formula & symmetry & case & functional & remark & result \\
\hline
Pt3Hg & #221 & (111) in-plane biaxial strain of -0.8% & PET-OMAD-S (machine-learned potential) & - & strain energy Es 1.777 meV/atom; direction-averaged in-plane stress σip (positive for tension) -2.233 GPa \\
PdNiGe2 & Pmn21 & +2.4% uniaxial strain along [010] & PBEsol & doubtful & strain energy Es 2.658 meV/atom \\
wurtzite InAs & P63mc & -2.4% biaxial strain in the (11-20) plane & GFN1-xTB (tight binding) & - & strain energy Es 6.300 meV/atom; direction-averaged in-plane stress σip (positive for tension) -1.139 GPa \\
PbCl2 & - & nanosheet, ε_biax = +3% in plane & WC & - & strain energy Es 6.307 meV/atom; average in-plane stress σ2D (+ tensile, − compressive) 0.612 N/m \\
YLaCl6 & P-6 & +3% biaxial strain in the (0001) plane & PBEsol & - & strain energy Es 3.758 meV/atom; direction-averaged in-plane stress σip (positive for tension) 1.044 GPa \\
Cu3NbSe3S & R3m & +2% biaxial strain in the (11-20) plane, other dimensions held & PET-MAD-S 1.6 (machine-learned potential) & - & strain energy Es 4.576 meV/atom; direction-averaged in-plane stress σip (positive for tension) 1.598 GPa \\
Nb8CN7 & #164 & under +1.5% shear between [1-100] and [0001] & PET-OMat-S (machine-learned potential) & - & strain energy Es 1.130 meV/atom; shear stress component 2.299 GPa \\
W2MoO9 & Cmmm & +2.4% uniaxial strain along [010] & PBEsol & - & strain energy Es 8.921 meV/atom; applied uniaxial stress (σ > 0 for tension) 8.182 GPa \\
Sr2HfTiO6 & #123 & under uniaxial strain of +3% in the [100] direction & CHGNet 0.3.0+D3(BJ) (machine-learned potential) & - & strain energy Es 7.408 meV/atom; applied uniaxial stress (σ > 0 for tension) 6.060 GPa \\
ordered GaSe0.75S0.25 & #160 & (0001) in-plane biaxial strain of +0.8% & PBE+D3(BJ) & - & strain energy Es 0.921 meV/atom; direction-averaged in-plane stress σip (positive for tension) 0.891 GPa \\
CrFeBr6 & - & nanosheet, ε_biax = +1.6% in plane & PET-OMat-S (machine-learned potential) & not the ground state & strain energy Es 2.011 meV/atom; average in-plane stress σ2D (+ tensile, − compressive) -0.455 N/m \\
Mg5ZnO6 & #157 & (10-10) in-plane biaxial strain of +3% & r²SCAN & - & strain energy Es 12.20 meV/atom; direction-averaged in-plane stress σip (positive for tension) 5.892 GPa \\
CuSb4AlTe8 & #12 & under uniaxial strain of -2% in the [010] direction & rev-vdW-DF2 & - & strain energy Es 1.798 meV/atom; applied uniaxial stress (σ > 0 for tension) -1.040 GPa \\
SrB6 & Pm-3m & -2.4% uniaxial strain along [110], other dimensions held & PBEsol & - & strain energy Es 5.849 meV/atom; applied uniaxial stress (σ > 0 for tension) -7.479 GPa \\
CoPd & #166 & +2.25% uniaxial deformation along [0001], cell otherwise fixed & MEAM (force field) & - & strain energy Es 10.66 meV/atom; applied uniaxial stress (σ > 0 for tension) 11.14 GPa \\
double perovskite Cs2AgAsCl6 & - & under uniaxial strain of +2.4% in the [001] direction & PET-MAD-S 1.6 (machine-learned potential) & - & strain energy Es 1.662 meV/atom; applied uniaxial stress (σ > 0 for tension) 0.763 GPa \\